rev-vdW-DF2 predicts that NbSi3C2Ge2 (P3m1) has a V/N of 15.0 Å³/atom.
PBEsol gives YCrGe3 (yttrium chromium germanide) (P6_3/mmc) (FM ordering) a D(E) averaged from about 0.2 eV below to about 0.2 eV above E_F of 0.360 states/eV per atom, a spin polarization P close to the Fermi level of -46.45 % and a largest on-site spin moment of 1.394 μ_B.
PBEsol gives L21 Ni2ZnGe a bulk modulus K of 175 GPa.
PBEsol gives intermetallic MnCo3Ni (R3m) a formation energy from the elements of 0.04 eV/atom.
PBEsol predicts that ω-Ta (P6/mmm) has a C44 of -4.90 GPa.
MACE-MPA-0 (machine-learned potential) predicts that rock-salt lithium hydride (-3% [110] uniaxial strain) has a total energy per atom referenced to zero strain of 2.435 meV/atom and a σ (uniaxial, tension positive) of -3.414 GPa.
r²SCAN predicts that ZrGeSiO6 (P2) has a conduction-band effective mass of 0.69 mₑ.
MACE-MPA-0 (machine-learned potential) gives IrNi3Ge2Si2 (Pm) (ε_biax = +1% in the (001) plane) a total energy per atom referenced to zero strain of 1.831 meV/atom and a ⟨σ_∥⟩ (tension positive) of 2.140 GPa.
revPBE gives Cs2AgYCl6 (cesium silver yttrium chloride) (Fm-3m) a calculated E_g (direct) of 4.194 eV.
HSE06+D3(BJ) gives CdZnGe2O6 (R3) a calculated electronic band gap of 3.40 eV.
PBE gives Sr2HfZrO6 (Amm2) a calculated electronic band gap of 3.56 eV.
PBEsol+D3(BJ) gives Sn2GeSiO8 (Cmmm) (+1.2% uniaxial strain along [001]) a calculated E_g (direct) of 1.096 eV.
r²SCAN gives Ruddlesden–Popper Sr3Ti2O7 (I4/mmm) (ε_biax = +2% in the (001) plane) a calculated E_g (direct) of 2.484 eV.
PBEsol predicts that NbMoO5 (niobium molybdenum oxide) (Amm2) (-1.5% [001] uniaxial strain) has an a-axis length of 3.800 Å, a b-axis length of 3.856 Å, a lattice parameter c of 12.68 Å, a ρ of 4.806 g cm⁻³, an average distance from each atom to its closest neighbor of 1.900 Å and a smallest first-neighbour distance of molybdenum of 1.900 Å.
LDA gives VSnS4 (vanadium tin sulfide) (P-3m1) (+1% [1-100] uniaxial strain) a V/N of 18.8 Å³/atom.
GLLB-SC gives HfSnTe2Se2 (C2) (-0.75% [100] uniaxial strain) a calculated electronic band gap of 1.02 eV.
PBE gives Ca2ZnN2 (I4/mmm) (+2.4% uniaxial strain along [110]) a total energy per atom referenced to zero strain of 3.258 meV/atom and a σ (uniaxial, tension positive) of 2.583 GPa.
PET-OMat-S (machine-learned potential) predicts that BaSrTi2O6 (BST50) (Fm-3m) (+1.6% [001] uniaxial strain) has a V/N of 12.8 Å³/atom.
BLYP predicts that wurtzite mercury telluride (ε_biax = -1.2% in the (11-20) plane) has a minimum optical phonon frequency ω_min at the Γ point (imaginary modes negative) of 18.13 cm^-1.
TPSS gives delafossite PrCuO2 a D(E) averaged from about 0.2 eV below to about 0.2 eV above E_F of 1.114 states/eV per atom, a ⟨v_F⟩ of 0.559 10⁵ m/s, a spin polarization P close to the Fermi level of 100 % and a largest on-site spin moment of 1.904 μ_B.
PBEsol predicts that SrPbZrSnO6 (I-4) (remark: doubtful) has a harmonic mean of the directional hole effective masses of 1.633 mₑ.
rigid-ion Morse (force field) gives SnZrSi2O8 (P3m1) a V/N of 23.1 Å³/atom.
PBEsol gives hexagonal FeTe (P63/mmc) (-1% uniaxial strain along [0001]) a D(E) averaged from about 0.2 eV below to about 0.2 eV above E_F of 0.818 states/eV per atom, a ⟨v_F⟩ of 3.546 10⁵ m/s, a spin polarization P close to the Fermi level of -8.50 %, a largest on-site spin moment of 1.510 μ_B, a total energy per atom referenced to zero strain of 1.000 meV/atom and a σ (uniaxial, tension positive) of -1.907 GPa. Measurements on unstrained FeTe (P4/nmm) find an ordered moment of 2 μB (for Fe).
PBEsol gives Ti2AgIn (P4mm) a formation energy from the elements of -0.06 eV/atom.
r²SCAN predicts that HgCo3Mn4O12 (mercury cobalt manganese oxide) (Im-3) has a largest on-site spin moment of 3.520 μ_B.
PBE predicts that ZrTaCN (R3m) has an a-axis length of 3.209 Å, a lattice parameter c of 15.82 Å, a ρ of 10.53 g cm⁻³, an average distance from each atom to its closest neighbor of 2.241 Å, a smallest first-neighbour distance of zirconium of 2.290 Å and a distance from zirconium to the furthest atom in its first coordination sphere of 2.340 Å.
r²SCAN+D3(BJ)-ATM predicts that WMoTe4 (tungsten molybdenum telluride) (P-6m2) has a V/N of 25.8 Å³/atom.
PBE gives BiAl3O6 (Cm) a ⟨d⟩ from the Bi site to its 4 NNs of 2.278 Å.
PBEsol predicts that Ta4N5 (tantalum nitride) (I4/m) has a formation energy from the elements of -1.29 eV/atom.
HSE06@PBE predicts that a sheet of Sb3InSe2Te4 (+1.5% uniaxial strain in its plane, at right angles to a shortest lattice vector, other dimensions held) (remark: doubtful) has an electron affinity (EA) of 4.31 eV.
PBE gives intermetallic BaMnPbBi (Imm2) a magnetization M of 0.01 μB/atom.
LDA predicts that B2NP (P-6m2) (on the lattice of B2NAs) has a minimum optical phonon frequency ω_min at the Γ point (imaginary modes negative) of -113.1 cm^-1.